Calculated properties

gas-phase oxidative addition IrCp + H2O → IrHCp(OH)
functional: transition-state theory with Eckart tunneling on ωB97M-V//ωB97X-D3(BJ)
remark: this method missed its lab check on rates; needs a change of spin, so may be far slower; another path, which needs no crossing of spins, may set the rate; overstated, as the saddle lies below the reactants; may be far slower at low pressure; strong spin-orbit coupling is left out
log10 of the high-pressure-limit rate constant (cm³ molecule⁻¹ s⁻¹) for the singlet pathway at 100 °C: -9.3
log10 of the high-pressure-limit rate constant (cm³ molecule⁻¹ s⁻¹) for the singlet pathway at 200 °C: -9.5
log10 of the high-pressure-limit rate constant (cm³ molecule⁻¹ s⁻¹) for the singlet pathway at 300 °C: -10.0
log10 of the high-pressure-limit rate constant (cm³ molecule⁻¹ s⁻¹) for the singlet pathway at 400 °C: -10.5

beta-Ga2O3 (C2/m), Mg on Ga's site, charge -1, at a 6-fold site of Ga, Cs symmetry
functional: r2SCAN
interatomic distance d_Mg–O from the defect Mg, averaged over 3 adjacent O atoms: 2.010 Å
net integrated spin magnetization: 0 μB

amorphous SiO₂ with 4.1 OH/nm², band of the Si-O stretch of OH bonded to Si (mixed with the motion of the slab's own bonds; the lower in wavenumber of 2 such; 4 modes per cell) at the reacting site before the step O-H* + SiMe2(NMe2)2 → O-SiMe(NMe2)2* + CH4, 1.5 nm² supercell
functional: r²SCAN+rVV10
remark: such values missed their lab check in r2SCAN+rVV10; one small patch, and a learned potential made the glass
ν̃_harm of the band's lowest-wavenumber component: 917 cm-1
harmonic wavenumber of the highest mode in the band: 998 cm-1
harmonic IR band position for out-of-plane polarization: 992 cm-1
harmonic frequency ω as probed by a surface-parallel IR field: 952 cm-1

non-crystalline TiO₂, reaction Ti-O + CH3OH → Ti-OCH3 + H-O of one molecule with one Ti-O bond, one scissile bond of 2.08 Å selected for a low-lying transition state, with 5 O around the target Ti and 2 Ti around the leaving O, whose other bond is at 143° to it
functional: PBE0-D3(BJ) on r²SCAN+rVV10 geometries
remark: the same calculation in r2SCAN+rVV10 missed its lab check on reaction energies; a learned potential made the glass; other bonds change too; the search is unsure in glasses with a metal; the attacked bond doesn't fully break
ΔE_r with respect to the isolated gas molecule and the empty glass host (exothermic if < 0): -0.14 eV

gas-phase reaction Hf(MeCp)2(CH3)2 + cyclo[NHSiH2NHSiH2] → Hf(NHSiH2NHSiH2(cyclo[C(CH3)CHCHCHCH]))(MeCp)(CH3)2, second reactant: a molecular model of a silazane ring of two Si; surface modeled: silicon nitride
functional: transition-state theory with Eckart tunneling on ωB97M-V//ωB97X-D3(BJ)
remark: not checked against measurements; a structure keeps a stray imaginary mode; a lower saddle may exist
base-10 logarithm of the limiting high-pressure rate constant k_∞ in cm³ molecule⁻¹ s⁻¹ at 100 °C: -34.7
base-10 logarithm of the limiting high-pressure rate constant k_∞ in cm³ molecule⁻¹ s⁻¹ at 200 °C: -30.8
base-10 logarithm of the limiting high-pressure rate constant k_∞ in cm³ molecule⁻¹ s⁻¹ at 300 °C: -28.3
base-10 logarithm of the limiting high-pressure rate constant k_∞ in cm³ molecule⁻¹ s⁻¹ at 400 °C: -26.5

reaction Zr(cyclo[C(CH3)CHCCHCH])(MeCp)* → Zr(MeCp)* + cyclo[C(CH3)CHCCHCH]* on Al-terminated D023-ZrAl3(110)
functional: r²SCAN+rVV10//rev-vdW-DF2
remark: this method puts whole depositions too far uphill; an adsorbate's ring lies on the surface, and has nearly left its metal
reaction energy with each species adsorbed separately: 0.30 eV

aluminium (Fm3̄m, #225), sulfur interstitial (Sᵢ), preferred site, S with 4 Al nearest neighbors, H₂S as S source and H₂ as by-product
functional: PBEsol on rescaled r²SCAN geometries
remark: not checked against measurements
E_sol (no ZPE): 1.78 eV
energy of dissolution (r2SCAN ZPVE included): 1.71 eV

RuAl (Pm-3m), N-N pair (interstitial N), CsCl type structure, 108-site supercell, 2.43 Å apart, sharing 1 host neighbour, each N beside 2 Al and 2 Ru
functional: r2SCAN
remark: not checked against measurements
binding energy E_b (positive values indicate an attractive interaction): -0.670 eV

elemental silicon, fluorine–bismuth complex (Fᵢ–Bi_Si), net magnetization 0 μB (q = +2), 1 μB (q = +1)
functional: HSE06
remark: one charge is never the lowest (negative U); the pair isn't bound at some charges
(2+/+) CTL above the VBM: 0.78 eV
(2+/+) CTL below the CBM: 0.36 eV

Ir(cyclo[CCH₂CH₂CHCHCH₂CH₂CH])* → Ir* + cyclo[CCH₂CH₂CHCHCH₂CH₂CH]* on Ir(111) with 3.9 N/nm² preadsorbed, 1.03 nm² surface supercell
functional: optB88-vdW//rev-vdW-DF2
remark: this method puts whole depositions too far uphill; the layer rearranges into a higher form than its reference, and a lower one may exist
reaction energy with each species adsorbed separately: 1.47 eV

bimolecular gas-phase exchange RhCl(CO)₂ + SiF₄ → RhF(CO)₂ + SiClF₃
functional: CCSD(T)//ωB97X-D3(BJ)
remark: not checked against measurements; its basis overbinds saddles with such heavy atoms, so the barrier is probably too low
ΔH_TS (298 K, singlet, step 1 of 2, vs. separated reactants): 2.3 kJ mol⁻¹

zinc blende ZnS, oxygen interstitial (Oᵢ), each chemical potential set to the energy per atom of the pure element
functional: r²SCAN with HSE06 band edges
remark: a lower state may be missing; not checked against measurements
formation energy with the Fermi level at midgap: 0.31 eV
favoured charge state with the Fermi energy at the middle of the band gap: 0.00 e